Ga4AlN2As3 in R3m, neutral vacant N site (next to 4 Ga), cell size N_atoms = 30 / HISS / density of states within about 0.4 eV of the Fermi level: 0.146 states/eV per atom
Sr5As3 in P6_3/mcm / AM05 / density of states within about 0.4 eV of the Fermi level: 0.268 states/eV per atom
La2AuAl7 in C222, Zn incorporated on the Al sublattice (site 5 of 5), 1-in-21 replacement / DFT-HSE06 / density of states within about 0.4 eV of the Fermi level: 0.225 states/eV per atom
niggliite (PtSn) / AM05 / density of states within about 0.4 eV of the Fermi level: 0.350 states/eV per atom